formula; symmetry; case; functional; result
F2Hg; Pnma; uniaxially strained by +2% along [100]; TASK; calculated electronic band gap 2.21 eV
As2Mg; Pna21; -; DFT-r2SCAN; hole eff. mass (directional harmonic avg.) 0.876 m_0